{"formula": "NbMo2CrN4", "sg": "P2/m", "case": "biaxially strained by +3% in the (100) plane, cell otherwise fixed", "xc": "DFT (PBE)", "remark": "doubtful", "mean nearest-neighbour distance [angstrom]": 2.176, "minimum distance from Cr to its nearest neighbors [angstrom]": 2.157, "maximum distance from Cr to its first-shell neighbors [angstrom]": 2.158}
{"formula": "InNbO4", "sg": "Cmmm", "xc": "GLLB-SC", "theoretical electronic band gap [eV]": 4.35}
{"formula": "Sn2GeSiO8", "sg": "I-4", "xc": "DFT (PBEsol)", "average electron effective mass [m_e]": 0.20}
{"formula": "Sr3HfZr2O9", "sg": "Cmmm", "xc": "SevenNet-l3i5 (machine-learned potential)", "heat of formation [eV atom⁻¹]": -3.25}
{"formula": "RuCo2", "sg": "P-3m1", "case": "fixed RuIr2 cell", "xc": "DFT-LDA", "net spin moment [μB per atom]": 1.17}
{"formula": "ordered W0.5Mo0.5Te2", "case": "two-dimensional (2D) nanosheet", "xc": "RPBE", "ionization potential [eV]": 4.65}
{"formula": "ordered GaSe0.75S0.25", "sg": "P3m1", "xc": "GW (G0W0 from PBE)", "theoretical electronic band gap [eV]": 1.76}
{"formula": "TaWS2Se2", "sg": "P3m1", "case": "(0001) biaxial strain, ε = +2.4%", "xc": "PBE+D3(BJ)", "mean density of states in a window of roughly ±0.2 eV centred on EF [states/eV per atom]": 0.433, "strain energy per atom [meV atom⁻¹]": 16.40, "average in-plane normal stress (+ tensile, − compressive) [GPa]": 5.500}